Simulation summary

Calculations on Co1 K2 O3 (C2/m) with r2SCAN yield an E_f of -1.5 eV/atom.

With r²SCAN+rVV10, we obtain for Br4 Cu1 Y1 (I4_1/a) an E_f of -1.5 eV/atom.

With r²SCAN+U, we obtain for Al2 Cl8 Cr1 Hg1 (P-4) an E_f of -1.4 eV/atom.

Calculations on ThCoH3 (Cmcm) with PBEsol yield an E_f of -0.5 eV/atom.

With r²SCAN+U, we obtain for Fe3 O12 Y4 (C2) an E_f of -2.7 eV/atom.

Calculations on Na2MgGeS4 (I-4) with r2SCAN yield an E_f of -1.2 eV/atom.

With r²SCAN+rVV10, we obtain for Ag1 Co1 P2 Se6 (P2/c) an E_f of -0.2 eV/atom.

With HSE06, we obtain for F1 Hf1 Lu1 O3 (Pc) an E_f of -3.7 eV/atom.